First-principles data

- Ba2CaF6 (Immm), Sr substituting for Ba, 1 in 8: DFT-HSE06 calculated widest gap in the density of states around E$_{F}$ 8.675 eV, calculated HOMO-LUMO gap 8.675 eV